Computed values

A neutral boron vacancy (VB) in wurtzite BP (36-atom cell, B-rich) was studied in PBEsol+D3(BJ) (remark: doubtful: it includes the strain energy of another functional's geometry), where its E_f equals 3.95 eV.

A neutral gold vacancy (VAu) in gold tin antimonide AuSnSb [P3m1] (27-atom cell, from the pure elements) was studied in PET-OMat-S (machine-learned potential) (remark: doubtful: the cell, or its vacuum, may be too small for this result), where its E_f equals 0.78 eV.

A neutral titanium vacancy (VTi) in TiCu2Al intermetallic [P2/m] (36-atom cell, from the pure elements) was studied in MACE-MPA-0 (machine-learned potential), where its E_f equals 1.50 eV.

Within PET-OMat-S (machine-learned potential), neutral interstitial indium (In_i) in cobalt nickel indium antimonide CoNi2InSb [P-6m2] (30-atom cell, from the pure elements) is found to have an E_f of 0.41 eV.

Within rVV10, neutral interstitial platinum (Pt_i) in Pt5Se8Te2 [P-3m1] (45-atom cell, from the pure elements) is found to have an E_f of 1.34 eV.

A neutral palladium vacancy (VPd) (6-fold site) in lanthanum palladium boride LaPd4B [P6/mmm] (36-atom cell, from the pure elements) was studied in r2SCAN meta-GGA, where its E_f equals 1.55 eV.

Neutral interstitial helium (He_i) in calcium lanthanum gallium silicide CaLaGaSi [Amm2] (28-atom cell, from the pure elements) was studied in r2SCAN+D3(BJ)-ATM (remark: doubtful: it includes the strain energy of another functional's geometry), where its E_f equals 0.94 eV.

A neutral copper vacancy (VCu) in potassium copper sulfide KCuS [P63/mmc] (24-atom cell, from the pure elements) was studied in PET-OMat-S (machine-learned potential), where its E_f equals -0.02 eV.

A neutral In vacancy (4-fold site) in ScPd2In7 [I4/mmm] (30-atom cell, from the pure elements) was studied in HSE06 hybrid DFT (remark: doubtful: it includes the strain energy of another functional's geometry), where its E_f equals 1.24 eV.

A neutral nitrogen vacancy (VN) in manganese ruthenium zinc nitride Mn2RuZnN [P4/mmm] (40-atom cell, from the pure elements) was studied in r2SCAN meta-GGA, where its E_f equals 0.42 eV.

Within DFT (PBEsol), a neutral Cl vacancy (next to 1 Mn) in Cs2CuMnCl6 [I4/mmm] (30-atom cell, from the pure elements) (remark: doubtful) is found to have an E_f of 1.67 eV.

Within DFT (PBEsol), a neutral thorium-on-indium antisite defect (ThIn) in ThPtIn intermetallic [P-62m] (27-atom cell, from the pure elements) is found to have an E_f of 1.47 eV.

Within r2SCAN+D3(BJ), a neutral aluminum-on-gallium antisite defect (AlGa) in GaAlSSe2 [Cc] (30-atom cell, from the pure elements) (remark: doubtful: it includes the strain energy of another functional's geometry) is found to have an E_f of -0.83 eV.

A neutral Cu-on-Ti antisite in TiFeCuAl [F-43m] (32-atom cell, from the pure elements) was studied in PET-OMat-S (machine-learned potential), where its E_f equals 0.90 eV.

Within PET-OMat-S (machine-learned potential), a neutral nickel-on-zirconium antisite defect (NiZr) in HfZrNi4 intermetallic [F-43m] (24-atom cell, from the pure elements) is found to have an E_f of -0.35 eV.

A neutral germanium vacancy (VGe) in ruthenium nickel germanide RuNiGe4 [Fmmm] (24-atom cell, from the pure elements) was studied in GAM (remark: doubtful: it includes the strain energy of another functional's geometry), where its E_f equals 1.89 eV.